Computed values

We ran r2SCAN+SOC on the Tl_Al defect in AlAgZr2 [P4/mmm] (1 in every 8 substituted) and found that its DOS near EF (about ±0.4 eV) is 0.734 states/eV per atom.

We ran HSE12s on the Na_Ca defect in In3Ca [P63/mmc] (1 in every 6 substituted) and found that its DOS near EF (about ±0.4 eV) is 0.454 states/eV per atom.

We ran rev-vdW-DF2 on RhCu [P4/nmm] and found that its DOS near EF (about ±0.4 eV) is 0.985 states/eV per atom.

We ran DFT-PBEsol on Zr substituting for Ta in ScTa2Al4 [I4/mmm] (1 in 8) and found that its DOS near EF (about ±0.4 eV) is 0.518 states/eV per atom.

We ran DFT-r2SCAN on the Lu_Ta defect in MoTaN [P4/nmm] (1 in every 8 substituted) and found that its DOS near EF (about ±0.4 eV) is 0.246 states/eV per atom.

When Ta2CrRu [Fm-3m] is calculated with LAK, the DOS near EF (about ±0.4 eV) is 0.252 states/eV per atom.

We ran OFR2 on the Ti_Ta defect in RuNb2Ta2 [I4/mmm] (1 in every 10 substituted) and found that its DOS near EF (about ±0.4 eV) is 0.682 states/eV per atom.

When rock-salt aluminum phosphide is calculated with DFT-HSE06 (remark: doubtful), the DOS near EF (about ±0.4 eV) is 0.220 states/eV per atom.